Simulation summary

When La2Ni4AgAs3 (space group P-4m2, No. 115) is calculated with r2SCAN meta-GGA, the EFG V_zz (La) is 1.51 ×10²¹ V/m², the quadrupole asymmetry parameter for lanthanum is 0.33, the magnitude of the La quadrupole coupling constant is 7.52 MHz, the highest nuclear quadrupole resonance frequency of lanthanum is 1.59 MHz, the EFG V_zz (Ag) is 6.40 ×10²¹ V/m² and the quadrupole asymmetry parameter for silver is 0.00.

We ran r2SCAN meta-GGA on La3Ag7Si4 (space group C2/m, No. 12) and found that its product of resistivity and electron mean free path along the least favourable axis is 53.9 ×10⁻¹⁶ Ω m².

We ran r2SCAN meta-GGA on MgHf4Ru5 (space group P4/mmm, No. 123) and found that its density of electronic states at ε_F is 0.36 per eV per atom.

When V2Ru3Ir3 (space group P-6m2) is calculated with r2SCAN meta-GGA, the absorption cross section per particle volume (C_abs/V) for a small sphere immersed in water, 400 to 700 nm is 5.3 μm²/μm³ and the absorption cross section per particle volume (C_abs/V) for a small sphere immersed in water, 700 to 1350 nm is 2.7 μm²/μm³.

When V3Ru2Rh (space group P4/mmm) is calculated with r2SCAN meta-GGA, the product of resistivity and electron mean free path along the least favourable axis is 10.5 ×10⁻¹⁶ Ω m² and the degree of transport spin polarisation is 30 %.

When Cs3ScU2Te6 (space group C2/m) is calculated with r2SCAN+rVV10, the cesium 5p occupation number per atom is 6.0, the band center ε_5p − E_VBM of occupied Cs states is -9.89 eV, the scandium 3d occupation number per atom is 1.6, the band center ε_3d − E_VBM of occupied Sc states is -2.82 eV, the uranium 6d occupation number per atom is 2.0 and the uranium 5f occupation number per atom is 3.2.

We ran r2SCAN+U on RaCuFeF7 (space group C2, No. 5) and found that its nearest-neighbour Cu–F distance is 1.84 angstrom, its nearest-neighbour Fe–F distance is 1.88 angstrom and its nearest-neighbour Ra–F distance is 2.74 angstrom.

When CuAuF4 (space group I4/mcm, No. 140) is calculated with r2SCAN meta-GGA, the real part ε_1 of the complex permittivity for 633 nm light is 1.5 and the imaginary dielectric function ε_2(633 nm) is 2.4.

When Rb2PaSnTe4 (space group P2/m) is calculated with HSE06 hybrid DFT, the theoretical smallest direct gap is 1.44 eV.

We ran HSE06 hybrid DFT on Ba8P3NCl4 (space group R-3m, No. 166) and found that its theoretical fundamental gap including spin–orbit effects is 1.71 eV.

We ran r2SCAN+U on Bi2Fe2O7 (space group Fd-3m, No. 227) and found that its reflectivity at 450 nm is 33 %, its reflectivity at 550 nm is 29 %, its reflectivity at 633 nm is 27 % and its reflectivity at 650 nm is 25 %.

We ran r2SCAN meta-GGA on Zr2ZnIn (space group P4/mmm, No. 123) and found that its average imaginary part of the interband relative permittivity (800–2500 nm) is 34.

When Zr5Cr (space group P4/mmm, No. 123) is calculated with r2SCAN meta-GGA, the maximum spin moment within an atomic sphere is 3.65 μB.

When AlTiV2O6 (space group R3) is calculated with r2SCAN+U, the maximum spin moment within an atomic sphere is 1.97 μB.

When Sr2Ag4In3Al (space group P-4m2) is calculated with r2SCAN meta-GGA, the wavelength of the dip in R(λ) is 400 nm and the reflectance R(λ_dip) is 40 %.

When ScAuZn (space group P-62m, No. 189) is calculated with r2SCAN meta-GGA, the bare conduction-electron plasma energy E_p is 3.91 eV, the lowest principal unscreened plasma frequency is 3.02 eV, the energy of the lowest-lying plasmon is 12.21 eV, the negative of the ratio of the real to the imaginary part of the permittivity at 633 nm is 0.30, the total solar absorptance of an opaque surface is 39 % and the luminous transmittance of a 10 nm thick film is 24 %.

We ran r2SCAN+U on Ni2Sc2O7 (space group Fd-3m, No. 227) and found that its nickel 3d occupation number per atom is 7.9, its band center ε_3d − E_VBM of occupied Ni states is -3.61 eV, its scandium 3d occupation number per atom is 1.1, its band center ε_3d − E_VBM of occupied Sc states is -2.97 eV, its oxygen 2p occupation number per atom is 4.9 and its band center ε_2p − E_VBM of occupied O states is -2.79 eV.

When NaOH (space group P2_1/m, No. 11) is calculated with r2SCAN+rVV10, the m*_DOS (electrons) is 0.47 m_e, the N_C (300 K) is 8.1e+18 cm⁻³, the effective mass of holes is 2.2 m_e, the valence-band density-of-states effective mass is 4.2 m_e, the effective density of states for holes at room temperature is 2.2e+20 cm⁻³ and the energy separation between the two highest valence bands is 0.11 eV.

When La4GaSbN (space group Cmcm, No. 63) is calculated with r2SCAN+rVV10, the formation energy from the elements is -1.07 eV per atom.

We ran r2SCAN+U on Mg3Fe3(PO4)4 (space group P1, No. 1) and found that its shear elastic modulus is 36.1 GPa, its E is 94.1 GPa, its lateral contraction ratio ν is 0.30, its density is 3.17 g cm⁻³, its bulk modulus under hydrostatic loading is 72.1 GPa and its universal anisotropy index A^U is 0.75.

We ran r2SCAN meta-GGA on Pt5AgSi (space group P4/mmm, No. 123) and found that its theoretical fundamental gap including spin–orbit effects is 0.00 eV.

We ran r2SCAN meta-GGA on La3BN3 (space group P4/mmm, No. 123) and found that its formation energy from the elements is -1.33 eV per atom.

When MnRh3Pt12 (space group P4/mmm, No. 123) is calculated with r2SCAN meta-GGA, the spontaneous magnetization is 0.014 T and the spin polarisation P(E_F) is 3 %.

We ran r2SCAN meta-GGA on CaRh2Zn2B (space group P4/mmm, No. 123) and found that its average net Bader charge per Ca atom is 1.42 e, its average net Bader charge per Rh atom is -0.58 e, its average net Bader charge per Zn atom is -0.05 e and its average net Bader charge per B atom is -0.18 e.